Simulation summary

KPF6 [R-3], (11-20) surface, 14.6 Å film by HSE12s => electron affinity 1.07 eV
(010) As2 K1 surface [C2/m, No. 12], d_slab = 10.9 Å by HISS => electron affinity 3.07 eV
(100) Mg2 Te5 Zn3 surface [I4̄m2, No. 119], d_slab = 6.6 Å by r2SCAN => electron affinity 3.55 eV
(010) sodium nickel dioxide surface [P2₁/c, No. 14], d_slab = 6.0 Å by HSE06 => electron affinity 3.10 eV
Ag2GeSSe2 [Cmc21], (100) surface, 6.1 Å film by HSE06 => electron affinity 3.92 eV
At2 Cd1 [R3̄m, No. 166], nanosheet, 3-layer by LAK => electron affinity 3.96 eV
In1 Sb1 Se1 [Cm, No. 8], nanosheet, 2-layer by rev-vdW-DF2 (remark: doubtful) => electron affinity 3.89 eV
(010) Cu1 Hg2 In1 Se4 surface [Cm, No. 8], d_slab = 6.3 Å by HSE06 => electron affinity 4.07 eV
(112̄0) Hg1 S2 Se1 Zn2 surface [R3m, No. 160], d_slab = 7.9 Å by r2SCAN => electron affinity 4.12 eV
(111) cubic ceric oxide surface, d_slab = 15.6 Å by optB88-vdW => electron affinity 5.27 eV; vs experimental value: CeO2 (Fm-3m): electron affinity 4 eV (from conduction band minimum versus vacuum)
Tl2TeCl2Br4 [C2/m], (110) surface, 11.9 Å film by HSE06 => electron affinity 3.88 eV
(110) M-type yttrium orthotantalate surface, d_slab = 9.5 Å by OFR2 => electron affinity 1.18 eV
(101̄0) O6 Sn1 Ti2 surface [P3̄1m, No. 162], d_slab = 13.0 Å by HSE06 => electron affinity 4.28 eV
Al5P2As2Sb [Cm], (010) surface, 6.0 Å film by optB86b-vdW => electron affinity 5.13 eV
K2CdSnS4 [I-42m], (001) surface, 13.4 Å film by HSE06 => electron affinity 5.27 eV
YI3, neutral I vacancy (2-fold site) in a sheet, 32-atom cell by r2SCAN => electron affinity 3.68 eV